According to AM05, HfW2MoN4 (space group P3m1) (+1.5% shear strain between [1-100] and [11-20]) has a density of states within about 0.2 eV of the Fermi level of 0.354 states/eV per atom.